First-principles data

BaEu3O4 [Pm-3m, No. 221] by GGA-PBEsol -> net magnetization 2.61 Bohr magnetons per atom
PtPdSi2 [P21/m, No. 11], under uniaxial strain of -1.5% in the [100] direction, other dimensions fixed by PET-OMat-S (machine-learned potential) -> E_strained − E_unstrained 2.627 meV per atom, uniaxial stress (tension positive) -3.563 GPa
HfNbO4 [Pmmn, No. 59], +1.5% biaxial strain parallel to (001), zero out-of-plane strain by GGA-PBE -> mean biaxial stress (tension positive) 8.201 GPa
Bi2RuFeO6 [R3, No. 146] by MACE-MPA-0 (machine-learned potential) -> elastic tensor component C44 45.49 GPa
VMo3N2 [C2/m, No. 12] by GGA-PBEsol -> density of states within about 0.4 eV of the Fermi energy 0.562 states/eV per atom
CSi7 [Amm2, No. 38], under uniaxial strain of +0.5% in the [010] direction by GFN1-xTB (tight binding) -> V/N 19.1 Å³/atom
Ga6AlSb7 [R3, No. 146] by SevenNet-l3i5 (machine-learned potential) -> formation enthalpy -0.14 eV/atom
Cd4Se3Te [Pmm2], on the lattice of Hg4Se3Te by Stillinger-Weber (force field) -> arithmetic mean of the Voigt and Reuss shear moduli 27.19 GPa, aggregate Young's modulus Y (VRH) 68.80 GPa, Poisson's ratio (Hill) 0.265, polycrystalline longitudinal elastic wave velocity vl 3.850 km/s, transverse elastic wave velocity in the polycrystal 2.177 km/s, elastic Debye temperature θD 233.4 K
Pb2TiSnO6 [I4mm, No. 107], (001)-plane biaxial strain: +1.6% by r²SCAN -> effective mass of electrons 0.33 m0
Bi2S3, isolated sheet by GGA-PBE -> IP 6.46 eV
MgZnO2 [R3m], +2.4% biaxial strain in the (0001) plane, other dimensions held by rigid-ion Morse (force field) -> E_strained − E_unstrained 12.59 meV per atom, mean biaxial stress (tension positive) 6.694 GPa
Zn2In2O5 [P63/mmc, No. 194] by GGA-PBE -> V/N 13.5 Å³/atom
L12 AgPt3, under uniaxial strain of -3% in the [001] direction by r²SCAN -> density ρ 18.43 g cm⁻³, mean nearest-neighbour (NN) spacing 2.786 angstrom, shortest Ag nearest-neighbour distance 2.786 angstrom, first-shell Ag bond distance (max.) 2.847 angstrom, mean lateral strain ε_lat 1.347 %
GeSiN2O [Cc, No. 9] by r²SCAN+rVV10 -> calculated smallest valence-to-conduction band gap at the same k-point 4.415 eV
MnBi2Se2Te2, isolated sheet by GGA-PBE -> conduction band minimum below the vacuum level 4.56 eV
Cr [Im-3m] by GGA-PBEsol -> density ρ 7.734 g cm⁻³, mean nearest-neighbour (NN) spacing 2.439 angstrom, lattice parameter a 2.816 angstrom, mean distance d_avg of the 8 nearest atoms from the Cr site 2.439 angstrom; vs experimental value: density = 7.19 g/cm³ (at STP), a = 2.88 Å
MgZnTe2 [R-3m, No. 166] by GGA-PBE -> mean magnitude of the group velocity on the Fermi surface 4.354 10⁵ m/s
InBAl2N4 [Pmm2, No. 25] by PBE0 -> calculated smallest valence-to-conduction band gap at the same k-point 2.604 eV
Ba2ZrPbO6 [P4/mmm, No. 123], under uniaxial strain of +3% in the [001] direction by PW91 -> V/N 16.2 Å³/atom
Bi2Al4O9 [Pbam], -2.25% biaxial strain in the (001) plane by GGA-PBEsol -> first-shell O bond distance (max.) 2.171 angstrom, perpendicular strain ε⊥ along the (001) normal 1.355 %
Al4NPSb2 [R3m, No. 160], P = 1 GPa by r²SCAN -> (V − V0)/V0 -1.370 %
YAlGa2N4 [I-4, No. 82], under uniaxial strain of -1.6% in the [001] direction by mBJ -> effective mass of electrons 0.31 m0
SrPbAsBr [Pmm2] by PBE+D3(BJ) -> density ρ 4.418 g cm⁻³, mean nearest-neighbour (NN) spacing 2.875 angstrom, lattice parameter a 4.290 angstrom, b-axis lattice constant 5.124 angstrom, c-axis lattice parameter 7.689 angstrom, mean distance d_avg of the 2 nearest atoms from the Br site 2.961 angstrom
Nb3N2 [R-3m] by GGA-PBE -> density ρ 8.102 g cm⁻³, mean nearest-neighbour (NN) spacing 2.175 angstrom, lattice parameter a 3.114 angstrom, c-axis lattice parameter 22.45 angstrom, mean radius of the first coordination shell around the niobium site 2.191 angstrom